First-principles data

(001)Si/Si₄O₅N₂ structure, Si atom (bonded to 1 O at 1.59 Å and 3 Si at 2.35 to 2.36 Å; bonded to the added O; 0.9 Å into the Si from the interface) at a Si dangling bond (backed by three Si, a model of the Pb1 centre) with added O (charge -1; 0.2 Å into the Si from the interface) in a stack | HSE06 ΔSCF (remark: atoms' shifts narrowly missed their lab check; one small model of the interface; the frozen core made Si's shifts 12% too large in test molecules) | core-level Si 2p binding-energy shift (relative to the same atom without the defect) 0.09 eV
SiO₂ on (112̄0) 4H-SiC, Si atom (bonded to 1 N at 1.76 Å, 1 O at 1.79 Å and 2 C at 1.80 to 1.82 Å; bonded to the added N; 0.9 Å into the 4H-SiC from the interface) at N on C's site with added H (charge +2; 0.5 Å into the 4H-SiC from the interface) in a stack | HSE06 ΔSCF (remark: atoms' shifts narrowly missed their lab check; one small model of the interface; the frozen core made Si's shifts 12% too large in test molecules) | core-level Si 2p binding-energy shift (relative to the same atom without the defect) 2.52 eV
SiO₂/Si₃N₄, Si atom (bonded to 4 O at 1.66 to 1.79 Å and 1 N at 1.71 Å; bonded to the added O; 0.2 Å into the amorphous SiO2 from the interface) at interstitial O (charge -2; 0.8 Å into the amorphous SiO2 from the interface) in a stack | PBEsol ΔSCF on HSE06 geometries (remark: atoms' shifts narrowly missed their lab check; one small model of the interface; atoms move off their sites; the frozen core made Si's shifts 12% too large in test molecules; includes this model's interface dipole) | core-level Si 2p binding-energy shift (relative to the mean line inside the amorphous Si3N4 without the defect) -1.31 eV | initial-state part of the Si 2p shift (relative to the mean line inside the amorphous Si3N4 without the defect) -1.79 eV | final-state (screening) part of the Si 2p shift (relative to the mean line inside the amorphous Si3N4 without the defect) 0.48 eV
SiO2 on Si(001), Si atom (bonded to 1 H at 1.69 Å and 4 Si at 2.34 to 2.54 Å; bonded to the added H; 8.0 Å into the Si from the other interface) at interstitial H (charge -1; 8.9 Å into the Si from the interface) in a stack | HSE06 ΔSCF (remark: atoms' shifts narrowly missed their lab check; one small model of the interface; the frozen core made Si's shifts 12% too large in test molecules) | core-level Si 2p binding-energy shift (relative to the same atom without the defect) -0.49 eV